When Th2CH3 (space group P-3m1) is calculated with linear response in PBEsol, the electron-phonon mass enhancement parameter λ is 0.61.
We ran linear response in PBEsol on SrZn2Al2 (space group I4/mmm) and found that its electron-phonon mass enhancement parameter λ is 0.32.
When cubic intermetallic Re<sub>3</sub>Tc (space group Pm-3m, #221) is calculated with linear response in PBEsol, the electron-phonon mass enhancement parameter λ is 0.95.
We ran linear response in PBEsol on rock-salt YO and found that its electron-phonon mass enhancement parameter λ is 1.04.
When rhombohedral intermetallic Sr<sub>2</sub>PtGa (space group R3m, #160) is calculated with linear response in PBEsol, the electron-phonon mass enhancement parameter λ is 0.38.
We ran linear response in PBEsol on tetragonal radium silver oxide RaAgO<sub>2</sub> (space group P4/mmm, #123) and found that its electron-phonon mass enhancement parameter λ is 0.29.
When cubic lithium rhodium beryllium germanide LiRhBeGe (space group F-43m, #216) is calculated with linear response in PBEsol, the electron-phonon mass enhancement parameter λ is 1.39.
When pyrite-type AuSb<sub>2</sub> is calculated with linear response in PBEsol, the electron-phonon mass enhancement parameter λ is 0.43.
We ran linear response in PBEsol on B2 CaPd and found that its electron-phonon mass enhancement parameter λ is 0.14.
When hexagonal intermetallic HfSn<sub>2</sub> (space group P6<sub>2</sub>22, #180) is calculated with linear response in PBEsol, the electron-phonon mass enhancement parameter λ is 0.33.
We ran linear response in r²SCAN on Ru2ZnB (space group Amm2) and found that its electron-phonon mass enhancement parameter λ is 0.27.
We ran linear response in PBEsol on hexagonal intermetallic CaLaHg<sub>4</sub> (space group P6/mmm, #191) and found that its electron-phonon mass enhancement parameter λ is 0.56.